First-principles data

LiV6O13 in C2/m by r2SCAN+U → volume-normalised absorption cross-section of a small spherical particle in water over 400–700 nm 7.2 μm²/μm³, volume-normalised absorption cross-section of a small spherical particle in water over 700–1350 nm 5.0 μm²/μm³
KPuSnS3 in P21/m by hybrid DFT (HSE06) → calculated min. direct gap 1.75 eV